First-principles data

We ran r²SCAN+rVV10 on the reaction O-SiH2(NHtBu)* + H2O → O-SiH2(OH)* + tBuNH2 (co-reactant's ligand exchange; following O-H* + SiH2(NHtBu)2 → O-SiH2(NHtBu)* + tBuNH2; the grafted Si is bonded to two O of the surface) on hydroxylated monoclinic HfO2(-111), with 2.3 terminal OH and 2.3 bridging OH per nm² (1.31 nm² cell) and found that its Bader charge of the reacting Hf atom at the transition state is 2.72 e, its Bader charge of the reacting Si atom at the transition state is 3.08 e, its Bader charge of the reacting N atom at the transition state is -1.29 e, its Bader charge of the reacting O atom at the transition state is -1.34 e and its Bader charge of the reacting H atom at the transition state is 0.61 e.